DFT results

r²SCAN gives interstitial O at the asymmetric 35.4° grain boundary (1 -4 1)/(-11 -4 5) (Σ27) in fcc Ir (site ranked 88 of 123 from the most stable by a learned potential, 1.06 solute atoms per nm²) a shortest O-Ir distance of 1.96 Å, a Bader charge of the O solute of -0.95 e and a Voronoi volume of the O solute of 11.0 Å³.